Computed values

Q: What does HSE06 give for Hf_Mo defect in a free-standing 2H-MoSe₂ monolayer (remark: the spin is unsure; such sites, shapes and spins missed their lab check)?
A: The total spin magnetization for charge state +1 is 3 Bohr magnetons and the total spin magnetization for charge state 0 is 2 Bohr magnetons.

Task: estimate the HSE06 result for an N dangling bond (backed by two Si) with added H near the interface of SiO2 on Si3N4 (model 2) (in the amorphous Si₃N₄, 1.2 Å away from interface 2) (remark: one site in one model).
Answer: net spin polarization N↑ − N↓ in charge state +1 1 Bohr magnetons and largest local magnetic moment by Hirshfeld analysis, on Si, charge state +1 0.62 Bohr magnetons

Q: What does HSE06 give for an O vacancy with added H near the interface of amorphous Al2O3 on β-Ga2O3(-201) (in the amorphous Al₂O₃, 1.1 Å away from interface 1) (remark: one site in one model; the passivant doesn't stay bonded at the defect)?
A: The net spin polarization N↑ − N↓ in charge state +3 is 0.00 Bohr magnetons, the d_min of the H atom (bond to O, q = +3) is 1.003 Å and the IAO charge of the H atom, charge state +3 is 0.40 e.

Task: estimate the HSE06 result for an O vacancy near the interface of SiO₂ on Si₀.₇₅Ge₀.₂₅(110) strained to Si (site in the amorphous SiO₂ film, 0.6 Å off interface 2, CN = 2 (Si)) (remark: one site in one model).
Answer: net spin polarization N↑ − N↓ in charge state 0 0.00 Bohr magnetons and shortest distance between Si atoms on opposite sides of the vacancy, charge state 0 2.42 Å